Simulation summary

crystal	symmetry	case	method	remark	result
VNiGa	P6_3/mmc	neutral gallium-on-nickel antisite defect, relative to the pure elements, supercell of 36 atoms	MACE-MPA-0 (machine-learned potential)	-	formation energy 0.7 eV
Ti4C3Bi	P6_3/mmc	hafnium substituting for titanium (6-fold site), 3.12% Hf doping	r²SCAN+SOC	-	density of states N(E) averaged over approximately EF ± 0.4 eV 0.471 states/eV per atom
V2MoCr(110) surface	P4/mmm	film thickness 8.4 Å	r²SCAN+rVV10	-	calculated bandgap energy 0.0 eV
Ca2MnSbO6	C2/m	germanium substituting for antimony, site fraction 1/4	r²SCAN+rVV10	not the ground state	net spin magnetization integrated over the cell 15 μ_B; max. atomic spin moment ms 3.292 μ_B
Sc9ZrAl2	P4/mmm	neutral aluminum-on-scandium antisite defect (site 1 of 4), 24-atom host supercell	GGA-PBEsol	-	density of states N(E) averaged over approximately EF ± 0.4 eV 1.242 states/eV per atom
TiNiAl2	P3m1	Au substituting for Ni, 1 in 9	SevenNet-0 (machine-learned potential)	-	substitution energy E_sub -0.1 eV
Ru5Ni3	P-6m2	-	GGA-PBEsol	-	density of states N(E) averaged over approximately EF ± 0.2 eV 1.174 states/eV per atom; VRH shear modulus G 125.1 GPa; Young's modulus (Voigt–Reuss–Hill average) 328.6 GPa; C11 485.5 GPa; C12 223.2 GPa; C13 178.2 GPa
TiTa2W2Mo4(001) surface	C2/m	film thickness 13.4 Å	r²SCAN+SOC	-	calculated bandgap energy 0.0 eV
TiBiAl2O6	R3	neutral Ti vacancy, 40-atom cell	r²SCAN	-	mean radial shift ⟨Δr⟩ of the defect's first neighbours (negative if inward) 0.261 Å; greatest distance moved by any host atom 0.432 Å
ScAgSe2	P212121	(100) surface, 7.9 Å film	HSE	-	calculated minimum vertical band gap 2.542 eV
Sc6WSb2	P31m	magnesium substituting for scandium (11-fold site), site fraction 1/18	PET-OMat-S+D3(BJ) (machine-learned potential)	-	substitution energy E_sub 0.8 eV
Hg8SeTe7	P-42m	-	r²SCAN+SOC	-	enthalpy of formation -0.2 eV per atom
Ag2Cu7(110) surface	Immm	film thickness 8.4 Å	PET-OMat-S (machine-learned potential)	-	surface energy per unit area 1.2 J/m²
Nb4AuAlC2	P-6m2	-	r²SCAN	-	density of states N(E) averaged over approximately EF ± 0.2 eV 0.364 states/eV per atom
MoCo2	-	(001) film, about 8 Å thick ({0001} on the underlying hexagonal axes), with Ru for the outermost Co	HSE	-	density of states N(E) averaged over approximately EF ± 0.2 eV 0.596 states/eV per atom
ZrTi3Ni4In2Sb2	C2	-	HSE	-	crystallographic density Dx 7.469 g/cc; nearest-neighbor distance averaged over all atoms 2.546 Å; length of lattice vector a 8.392 Å; unit cell dimension b 11.89 Å; cell length c 5.940 Å; lattice parameter β (conventional cell) 135.0 degrees
ZrPd7As2	I4/mmm	(100) surface, 4.0 Å film	GGA-PBEsol	-	surface energy per unit area 1.5 J/m²
La2HfRh4Ge3	P-4m2	neutral Hf-on-Rh antisite (site 2 of 3), 30-atom cell	optB88-vdW	-	density of states N(E) averaged over approximately EF ± 0.4 eV 0.644 states/eV per atom
MgScAu4Al2	R-3m	neutral gold vacancy (next to 4 Al, 6 Au, 3 Mg and 1 Sc), 32-atom host supercell	DFT-LDA	-	density of states N(E) averaged over approximately EF ± 0.4 eV 0.415 states/eV per atom
Cd4ZnSe2Te3	Imm2	neutral cadmium vacancy (site 3 of 4), relative to the pure elements, supercell of 30 atoms	r²SCAN	-	formation energy 2.9 eV
La3Zn2Ga	Cmmm	-	r²SCAN	-	mean atomic volume 27 Å3/atom
Mg4PdBi	-	slab cut parallel to the (001) plane, slab thickness of about 10 Å, indexed in the ordered cell, Mg atoms nearest the surface replaced with Cd	HSE	-	work function Φ 3.8 eV
stannite Cu2ZnSiTe4	I-42m	arsenic substituting for zinc, site fraction 1/4	mBEEF	doubtful	net spin magnetization integrated over the cell 0.111 μ_B; max. atomic spin moment ms 0.029 μ_B
ordered Sn0.375Ge0.375Si0.25	Pm	thallium substituting for tin (next to 2 Ge, 1 Si and 1 Sn), site fraction 1/12	DFT-LDA	-	density of states N(E) averaged over approximately EF ± 0.4 eV 0.147 states/eV per atom